Computed values

Cu$_3$Ni$_2$Pt (P$\bar{6}$m2)
functional: DFT-PBEsol
remark: without LO-TO splitting
highest-frequency Γ mode without LO–TO splitting: 285 cm-1

Cu5Al4 (I4/mmm)
functional: DFT-PBEsol
remark: without LO-TO splitting
highest-frequency Γ mode without LO–TO splitting: 325 cm-1